Simulation summary

monoclinic HfO2 [P21/c, no. 14], Fe(i), total magnetic moment 3 μB for q = +3 and 4 μB for q = +2 by HSE06 (remark: a lower electronic state was found; from an extrapolated curve; such barriers missed their lab check, and real ones can be far lower) => ΔEb for electron capture, q = +3 (classical, from potential energy curves along the configuration coordinate) 1.15 eV